Calculated properties

Crystal	Space group	System	Method	Remark	Result
Y$_{2}$Ag$_{2}$TeSe$_{3}$	Cm	-	DFT (r2SCAN)	-	calculated band gap 1.12 eV
Na$_{2}$YCuI$_{5}$Br	P1	-	PET-OMat-S (machine-learned potential)	-	volume 38.3 Å³ per atom
Ga$_{4}$BAs$_{5}$	R3m	-	DFT (r2SCAN)	without LO-TO splitting	highest zone-center phonon 637 cm⁻¹
ordered AlP$_{0.2}$Sb$_{0.8}$	R3m	-	DFT (LDA)	-	hole mass (harmonic mean over directions) 0.199 m_e
alpha-Bi$_{2}$SeO$_{5}$	Aem2	uniaxial [001] strain of +1.6%	HSE12+SOC	-	calculated smallest direct gap 4.130 eV
Rb2AuBi	Cmcm	-	r2SCAN+SOC	-	calculated band gap 1.14 eV
L10 NiPd	-	-	hybrid DFT (HSE06)	-	lowest optical phonon at the zone centre (negative if imaginary) 170.0 cm⁻¹
InAl$_{3}$P$_{3}$Sb	P3m1	-	MACE-MPA-0 (machine-learned potential)	-	elastic constant C44 30.24 GPa; Poisson's ratio (Hill average) 0.307; Vickers hardness (empirical estimate) 4.893 GPa; longitudinal speed of sound in a polycrystal 5.757 km/s; transverse speed of sound in a polycrystal 3.038 km/s; elastic Debye temperature 349.3 K